crystal, symmetry, system, theory, binding energy for single-H insertion [eV], relaxation volume Ω_rel of an interstitial hydrogen atom [Å³], difference in total cell magnetic moment (with minus without one interstitial H atom) [μ_B]
AcB6, Pm-3m, interstitial H, DFT-r2SCAN, -1.63, 3.3, 0.00
C15 ZrZn2, Fd-3m, interstitial H, DFT-r2SCAN, -0.03, 3.4, -0.86